a free-standing (101) film of 2 cation layers cut from tetragonal (P42/nmc) Hf0.5Zr0.5O2, indexed on a 3.6 × 3.6 × 5.2 Å cell, Hf and Zr in alternate planes, in-plane lattice relaxed, with areas as cut, bare by HSE06 on r²SCAN+rVV10 geometries (remark: not checked against measurements) → energy of the uncleaved crystal above the bulk monoclinic phase (space group P21/c) 124.8 meV per cation